r2SCAN+rVV10 gives a ferroelectric Pca2_1 Hf0.5Zr0.5O2(001) film sandwiched between Mo(110) electrodes under short-circuit conditions (8 cation planes thick, ordered alloy, bcc Mo strained to fit the film, abrupt single-domain model, polarization counted from cubic fluorite, with Zr in place of all the outermost cations at its top interface, polarized toward the top interface) (remark: the same calculation in HSE06 missed its lab check) an electron barrier Φe at the interface with negative bound polarization charge of 1.67 eV, an electron barrier height for polarization directed toward the interface of 2.17 eV, a Schottky barrier for holes ΦBp (P away from the contact) of 2.95 eV and a hole barrier height for polarization directed toward the interface of 2.45 eV.
spin-polarized r2SCAN+rVV10 on geometries relaxed without spin predicts that the TiN/o-Hf0.5Zr0.5O2/TiN stack in short circuit ((001)-oriented Pca2_1 film, Ti-terminated (111) electrodes) (8 cation planes thick, ordered alloy, rock-salt TiN strained to fit the film, abrupt single-domain model, polarization counted from cubic fluorite, with Zr in place of all the outermost cations at its top interface, polarized away from the top interface) (remark: the same calculation in HSE06 missed its lab check; the film became distorted at an interface) has an electron barrier Φe at the interface with negative bound polarization charge of 0.94 eV, an electron barrier height for polarization directed toward the interface of 0.38 eV, a Schottky barrier for holes ΦBp (P away from the contact) of 3.64 eV and a hole barrier height for polarization directed toward the interface of 4.20 eV.